compound	space group	system	method	remark	result
reaction Mo((CH3)3CNH)((CH3)3CN)(NH3)* → Mo((CH3)3CN)2(NH3)* + H* on Mo/N-terminated β-Mo2N(001)	-	-	rev-vdW-DF2	the program warned about an electronic state; the barrier may be too low, as DFT didn't follow the whole path	d_TS(N-H), breaking bond 1.42 angstrom; modulus of the imaginary harmonic frequency of the transition structure on a rigid slab 1329 cm-1; net QTAIM charge on the adsorbate in the transition state -0.59 e; ZPE difference between transition state and initial state -0.18 eV
a-Ta2O5 (4.7 OH/nm²)	-	reaction O-H* + Hf(NMe2)4 → O-Hf(NMe2)3* + HNMe2 (Hf(NMe2)4 = tetrakis(dimethylamido)hafnium) at a full inhibitor layer of trimethoxy(propyl)silane (bound by Si(nPr)(OMe)3 + H* → SiC5H13O2* + CH4O; 1.6 per nm²), less one molecule per cell,, 1.27 nm² periodic slab, gas held at 10 Pa	transition-state theory on optB88-vdW//r2SCAN+rVV10	not checked against measurements; a higher saddle may lie on the way; an unconfirmed saddle; one patch of a glass that a learned potential made; the slab has a lower form; with estimated vibrations	log₁₀ of the net reaction rate per surface site (s⁻¹) at 150 °C, side reactions ignored 4.1; log₁₀ of the net reaction rate per surface site (s⁻¹) at 250 °C, side reactions ignored 4.1; log₁₀ of the net reaction rate per surface site (s⁻¹) at 350 °C, side reactions ignored 3.2
ZrB2	P6/mmm	Cu on B's site, rich limits set by the pure elements or spontaneous vacancies, ignoring other compounds	optB86b-vdW on r2SCAN geometries	not checked against measurements; may not be converged with the cell's size	heat of solution of bulk copper at the Zr-rich limit 0.93 eV; heat of solution of bulk copper at the B-rich limit 2.51 eV
1.3×10²¹ cm⁻³ As-doped SiC (polytype 4H, P63mc, Si-site dopant fraction 2.78%)	-	charge-neutral periodic doping, quasicubic site bonded to 4 carbon atoms, cell fixed to the undoped r2SCAN lattice, dopant site symmetry 3m, no spin-orbit interaction	TASK on r2SCAN geometries	not checked against measurements; another form is close in energy, and other methods may prefer it	energy shift of the top of the valence band on doping, with the cores of the host atoms lined up -0.043 eV; spectral weight retained by the valence band edge 99 %; As contribution to the valence band maximum 0.4 %; energy shift of the bottom of the conduction band on doping, with the cores of the host atoms lined up -0.098 eV; spectral weight retained by the conduction band edge 99 %; As contribution to the conduction band minimum 3.8 %
reaction Al(CH3)2* + TaF5* → Al(CH3)2F* + TaF4* on the Al-terminated Al3Ta(110) surface	-	-	harmonic transition-state theory on RPBE//rev-vdW-DF2	-	log10 of the site-normalized forward rate constant in s⁻¹ at unit coverages, 200 °C 11.0; log10 of the site-normalized forward rate constant in s⁻¹ at unit coverages, 300 °C 11.2; log10 of the site-normalized forward rate constant in s⁻¹ at unit coverages, 400 °C 11.4; log₁₀(k_−1/s⁻¹), reverse step, per site with θ = 1 for each reacting adsorbate, T = 300 °C 4.1
chlorine–bismuth neutral-atom pair in isolation	-	head-on approach along the lowest potential curve found, at the stated c.m. energy	scalar-relativistic r2SCAN	not checked against measurements; lacks spin-orbit coupling, which matters here	distance of closest approach r_0 at E = 1 eV 1.898 angstrom; distance of closest approach r_0 at E = 3 eV 1.823 angstrom; distance of closest approach r_0 at E = 10 eV 1.659 angstrom; distance of closest approach r_0 at E = 30 eV 1.439 angstrom; distance of closest approach r_0 at E = 100 eV 1.144 angstrom
zinc blende Al0.67Sc0.33N in which O replaces 12.5% of the anions and 4.17% of the cation sites are vacant for charge compensation	-	σ = 0, single SQS configuration, Al30Sc16N42O6	DFT (r2SCAN)	not checked against measurements	cell length a 4.522 angstrom
reaction Ru(acac)3(g) + 24 N2O(g) → Ru(s) + 15 CO2(g) + 21/2 H2(g) + 24 N2(g)	-	acac: acetylacetonate	r2SCAN+rVV10//rev-vdW-DF2	this method missed its lab check, putting depositions too far uphill	electronic energy change of the reaction, ΔE -53.59 eV; Gibbs free energy change at 200 °C for gaseous reactants and products each at 1 bar -72.80 eV; Gibbs free energy change at 300 °C for gaseous reactants and products each at 1 bar -76.15 eV; Gibbs free energy change at 400 °C for gaseous reactants and products each at 1 bar -79.56 eV
the reaction CHC* → C2* + H* on Co/Si-terminated CoSi2(110)	-	-	RPBE//rev-vdW-DF2	-	transition-state energy relative to the adsorbed reactant 1.30 eV
gaseous PtF	-	name: platinum monofluoride	PBE0-D3(BJ)//ωB97X-D3(BJ)	not checked against measurements	vertical first electron affinity 2.23 eV; adiabatic EA 2.22 eV
hydroxylated α-Al2O3 (0001) facet with bridge-bonded OH at a surface concentration of 15.3/nm²	-	C atom (in C8H8O2Ru; bonded to H, 2 C and Ru; C-C 1.41 to 1.45 Å, C-Ru 2.19 Å; one of 2 alike) of the adsorbed product of the step Ru(chd)(CO)3 → Ru(chd)(CO)2* + CO (chd = 1,3-cyclohexadiene), at a coverage of 0.73/nm²	r2SCAN+rVV10	the product may have lower forms	C–H bond length 1.08 angstrom; vertical offset Δz from the highest non-H atom of the pre-adsorption surface 3.7 angstrom
beta-silicon nitride	P63/m	Ti at an interstitial site (Ti(i)), total magnetic moment 2 μB for q = 0 and 1 μB for q = -1, metastable configuration at q = 0	r2SCAN + one-dimensional multiphonon theory with HSE06 coupling	one charge is never the lowest (negative U); from an extrapolated curve; other routes probably dominate; such values missed their lab check badly, and real capture can be far faster	hole trapping cross-section at 300 K, direct multiphonon mechanism, trap charge -1 before capture 3.4e-22 cm²